{"formula": "L12 UAl₃", "xc": "r2SCAN", "net magnetic moment μ [μB/atom]": 0.00}
{"formula": "AlSe", "sg": "R3m", "xc": "r2SCAN+D4", "net magnetic moment μ [μB/atom]": 0.00}
{"formula": "PbCu₂O₂", "sg": "C2/c", "xc": "r2SCAN+rVV10", "net magnetic moment μ [μB/atom]": 0.00}
{"formula": "Ba₂ThC₆", "sg": "C2/m", "xc": "r2SCAN+rVV10", "net magnetic moment μ [μB/atom]": 0.00}
{"formula": "PaPt6B2", "sg": "R-3m", "xc": "r2SCAN", "remark": "the magnetic order is undecided", "net magnetic moment μ [μB/atom]": 0.10}
{"formula": "NaVN₂", "sg": "P4/nmm", "xc": "r2SCAN", "net magnetic moment μ [μB/atom]": 0.00}
{"formula": "Rb₂SnOF₄", "sg": "P4/mmm", "xc": "r2SCAN+rVV10", "net magnetic moment μ [μB/atom]": 0.00}
{"formula": "Pa₉Sc", "sg": "P4/nmm", "xc": "PBEsol", "net magnetic moment μ [μB/atom]": 0.00}
{"formula": "EuPd2PtP", "sg": "P4/nmm", "xc": "r2SCAN", "net magnetic moment μ [μB/atom]": 1.33}
{"formula": "Sc₂O₂S", "sg": "P6₃/mmc", "xc": "r2SCAN", "net magnetic moment μ [μB/atom]": 0.00}
{"formula": "NaLiO₂", "sg": "P6₃/mmc", "xc": "r2SCAN", "net magnetic moment μ [μB/atom]": 0.00}
{"formula": "ReP₂", "sg": "C2/m", "xc": "r2SCAN", "net magnetic moment μ [μB/atom]": 0.00}
{"formula": "CePa₄", "sg": "P4/nmm", "xc": "r2SCAN", "net magnetic moment μ [μB/atom]": 0.00}
{"formula": "Ac₂TlIn", "sg": "Pm-3m", "xc": "r2SCAN+rVV10", "net magnetic moment μ [μB/atom]": 0.00}
{"formula": "tetragonal CoSe", "sg": "P4/nmm", "xc": "r2SCAN", "net magnetic moment μ [μB/atom]": 0.00}
{"formula": "CeRh₂Ir", "sg": "P4/mmm", "xc": "PBE", "net magnetic moment μ [μB/atom]": 0.00}